Simulation summary

At the ωB97M(2)//PBE0-D3(BJ) level, the gas-phase reaction Ti(C5Me5)(NMe2)3 → Ti(C5Me5)(NMe2)2 + NMe2 (remark: not checked against measurements) shows a bond dissociation enthalpy, ΔH_298 of 285.2 kJ mol⁻¹.
According to PBE0-D3(BJ), the gas-phase reaction Ta(NEt)(OiPr)3 → Ta(NEt)(OiPr)2 + OiPr (remark: not checked against measurements) has a bond dissociation enthalpy, ΔH_298 of 470.1 kJ mol⁻¹ and a reaction entropy ΔSr (298 K, 1 bar) of 217 J/(mol K).
At the ωB97M-V//PBE0-D3(BJ) level, the gas-phase reaction InH2(OiPr) → InH(OiPr) + H (remark: not checked against measurements) shows a bond dissociation enthalpy, ΔH_298 of 293.6 kJ mol⁻¹, a G(products) − G(reactants) at 298 K and 1 bar of 261 kJ mol⁻¹, a G(products) − G(reactants) at 500 K and 1 bar of 238 kJ mol⁻¹ and a G(products) − G(reactants) at 700 K and 1 bar of 215 kJ mol⁻¹.
At the CCSD(T)//PBE0-D3(BJ) level, the gas-phase reaction Ba(OiPr)2 → Ba(OiPr) + OiPr (remark: not checked against measurements) shows a bond dissociation enthalpy, ΔH_298 of 391.6 kJ mol⁻¹.
According to PBE0-D3(BJ), the gas-phase reaction GeCl3(OEt) → GeCl2(OEt) + Cl has a bond dissociation enthalpy, ΔH_298 of 371.8 kJ mol⁻¹ and a reaction entropy ΔSr (298 K, 1 bar) of 146 J/(mol K).
According to ωB97M-V//PBE0-D3(BJ), the gas-phase reaction TiF2Cl2 → TiFCl2 + F has a bond dissociation enthalpy, ΔH_298 of 517.3 kJ mol⁻¹, a G(products) − G(reactants) at 298 K and 1 bar of 474 kJ mol⁻¹, a G(products) − G(reactants) at 500 K and 1 bar of 444 kJ mol⁻¹ and a G(products) − G(reactants) at 700 K and 1 bar of 415 kJ mol⁻¹.
According to CCSD(T)//PBE0-D3(BJ), the gas-phase reaction ZrI(NMe2)3 → Zr(NMe2)3 + I (remark: not checked against measurements) has a bond dissociation enthalpy, ΔH_298 of 392.4 kJ mol⁻¹.
According to ωB97M-V//PBE0-D3(BJ), the gas-phase reaction Pt(Me-amd)2 → Pt(Me-amd) + Me-amd (Me-amd: N,N'-dimethylacetamidinato) (remark: not checked against measurements; unsure, as CCSD(T) disagrees) has a bond dissociation enthalpy, ΔH_298 of 448.3 kJ mol⁻¹, a G(products) − G(reactants) at 298 K and 1 bar of 382 kJ mol⁻¹, a G(products) − G(reactants) at 500 K and 1 bar of 335 kJ mol⁻¹ and a G(products) − G(reactants) at 700 K and 1 bar of 287 kJ mol⁻¹.
According to PBE0-D3(BJ), the gas-phase reaction ZrCl3(NHEt) → ZrCl3 + NHEt (remark: not checked against measurements) has a bond dissociation enthalpy, ΔH_298 of 386.1 kJ mol⁻¹ and a reaction entropy ΔSr (298 K, 1 bar) of 167 J/(mol K).
At the ωB97M(2)//PBE0-D3(BJ) level, the gas-phase reaction TaCl4(NHtBu) → TaCl4 + NHtBu (remark: not checked against measurements) shows a bond dissociation enthalpy, ΔH_298 of 339.2 kJ mol⁻¹.
According to r2SCAN-D4//PBE0-D3(BJ), the gas-phase reaction InMe3(py) → InMe3 + pyridine (py: pyridine) (remark: this method missed its lab check) has a bond dissociation enthalpy, ΔH_298 of 72.3 kJ mol⁻¹.
At the ωB97M(2)//PBE0-D3(BJ) level, the gas-phase reaction Y(OAc)3 → Y(OAc)2 + OAc (remark: not checked against measurements; the functionals disagree widely) shows a bond dissociation enthalpy, ΔH_298 of 596.8 kJ mol⁻¹.
At the PBE0-D3(BJ) level, the gas-phase reaction GaMe3(thf) → GaMe3 + THF (thf: tetrahydrofuran) (remark: this method missed its lab check) shows a bond dissociation enthalpy, ΔH_298 of 54.8 kJ mol⁻¹ and a reaction entropy ΔSr (298 K, 1 bar) of 164 J/(mol K).
At the CCSD(T)//PBE0-D3(BJ) level, the gas-phase reaction TaCl3(OiPr)2 → TaCl2(OiPr)2 + Cl shows a bond dissociation enthalpy, ΔH_298 of 407.3 kJ mol⁻¹.
At the CCSD(T)//PBE0-D3(BJ) level, the gas-phase reaction SiBr3 → SiBr2 + Br shows a bond dissociation enthalpy, ΔH_298 of 205.7 kJ mol⁻¹.
At the ωB97M(2)//PBE0-D3(BJ) level, the gas-phase reaction Ti(OMe)3(OiPr) → Ti(OMe)2(OiPr) + OMe (remark: not checked against measurements) shows a bond dissociation enthalpy, ΔH_298 of 392.3 kJ mol⁻¹.